Simulation summary

compound; space group; case; functional; remark; result
gas-phase oxygen transfer Cu(acac) + N2O → CuO(acac) + N2; -; acac: acetylacetonate; ωB97M-V on a saddle from the learned potential OrbMol-v2; "not checked against measurements; DFT didn't confirm this saddle; a far lower saddle may exist"; relative electronic energy ΔE of the singlet TS (separated reactants as zero) 124.0 kJ mol⁻¹
SiC; F-43m, No. 216; compression ∥ [111], all other σij = 0; PBEsol; -; "σ_true (compression positive) at compressive strain ε = 24% 114.5 GPa; σ_true (compression positive) at compressive strain ε = 26% 111.5 GPa"
aqueous [Rh(NO3)(H2O)5]²⁺ ion; -; "octahedral, singlet, ligand bound by 1 O; ligand, in any protonation state: nitrate"; ωB97M-V/SMD//B3LYP-D4 with no outer waters; -; "Wiberg index of the rhodium–oxygen bond to the ligand 0.43; lowest Rh–OH2 Wiberg bond index 0.34; maximum Rh–OH₂ Wiberg bond index 0.38"
zircon (ZrSiO4); -; O vacancy defect neighboring an O vacancy defect, charge -1, spin 1/2, about C2 symmetry, nucleus: O with 1 Si at 1.61 Å and 2 Zr at 2.21 to 2.24 Å, 2.24 Å from the atom with the most spin, mean of 2 alike; r²SCAN on HSE06 geometries; "this charge is never the stable one; the sign means little, as η is near 1"; quadrupolar coupling constant χ of oxygen-17 2.56 MHz
the aqueous equilibrium [Hg(C2H5NO2)(OH)(H2O)]⁺ + C2H4NO2⁻ ⇌ [Hg(C2H4NO2)2] + 2 H2O; -; ligand, in any protonation state: glycinate; r²SCAN-D4/SMD//B3LYP-D4 with 12 explicit outer waters; "the same calculation in ωB97M-V/SMD missed its lab check; the method's mean absolute error on like measurements is 2.9 log units"; decadic logarithm of the complexation constant at 25 °C 8.8
Al6Re; Cmcm, No. 63; chlorine displaced off-center from the rhenium lattice site; r2SCAN; may depend on the cell's size; "relaxation volume in a 224-site supercell 12.4 Å3; nearest defect atom–Al distance 2.35 angstrom; displacement of the Cl defect atom from its site center 1.27 angstrom"
a 6-layer stack of BN in Ab Bc Ab Ca Ab Bc stacking; -; sites lettered from the bottom, anions in capitals; rev-vdW-DF2; not checked against measurements; "atom-averaged electrostatic potential of layer 2 minus that of layer 1 (counting from the bottom) 157.1 mV; atom-averaged electrostatic potential of layer 3 minus that of layer 2 (counting from the bottom) -134.0 mV; atom-averaged electrostatic potential of layer 4 minus that of layer 3 (counting from the bottom) -136.7 mV; atom-averaged electrostatic potential of layer 5 minus that of layer 4 (counting from the bottom) 134.8 mV; atom-averaged electrostatic potential of layer 6 minus that of layer 5 (counting from the bottom) 108.0 mV"
AlN in the amorphous state; -; reaction Al-N + H2S → Al-SH + H-N of one molecule with one Al-N bond, at one 1.81 Å bond picked for a low transition state and for a low product, with the attacked Al bonded to 4 N, and the leaving N to 4 Al at angles of 86°, 109° and 126° to the bond, in the product; r²SCAN+rVV10; "a learned potential made the glass; other bonds change too; the attacked bond doesn't fully break"; "Bader effective charge of the Al being attacked 2.42 e; QTAIM charge of the leaving N atom -2.01 e; net Bader charge on the reacting molecule's S -0.88 e; Bader charge of the transferred hydrogen 0.36 e"
aqueous conversion of [Ce(C7H5O2)(H2O)7]²⁺ (capped square antiprismatic, doublet, ligand bound by 2 carboxyl O) to [Ce(C7H5O2)(H2O)6]²⁺ (dodecahedral, doublet, ligand bound by 2 carboxyl O); -; "balanced by liquid water; ligand, in any protonation state: benzoate"; PBE0-D3(BJ)/SMD//B3LYP-D4 with no outer waters; not checked against measurements; change in standard Gibbs free energy at 25 °C -1.2 kJ mol⁻¹
Si(SiH3)3-Br + OH⁻ (Si-Br cleavage in water, cluster model of halogen-etched Si); -; 1 explicit waters beyond the reactants, c(etchant) = 1 mol/L, direct, no adduct; r²SCAN-D4/SMD//B3LYP-D4; "this method missed its lab check; rough, as its top isn't a saddle; with so few waters the barrier may be far off"; "Gibbs energy of activation at 25 °C taken as the largest increase from the reactants or any preceding minimum 29.2 kJ mol⁻¹; log₁₀(k_TST/s⁻¹) per bond (25 °C, [etchant] = 1 M) 7.7"
wurtzite Al0.67Sc0.33N(0001) thin-film capacitor with its top and bottom Pt(111) electrodes shorted together; -; thickness 8 cation planes, zigzag-ordered alloy, fcc Pt electrode strained to the film, abrupt single-domain model, top-interface electrode layer adjacent to the film made entirely of Al, polarization oriented toward the top interface; r²SCAN+rVV10; "the same calculation in HSE06 missed its lab check; an electrode reconstructed"; "electron barrier height for polarization directed away from the interface 1.77 eV; conduction-band offset from the electrode Fermi level (P toward the interface) 1.38 eV; φBp at the interface where P points from the electrode into the film 1.43 eV; hole Schottky barrier height with polarization pointing toward the interface 1.82 eV"
loss of one H atom from a ligand of adsorbed Rh(acac)2 yielding Rh(CH3C(O)CHC(CH2)O)(acac)* and H* on Rh(100); -; acac: acetylacetonate; rev-vdW-DF2; this method puts whole depositions too far uphill; energy of reaction with all species adsorbed separately -0.38 eV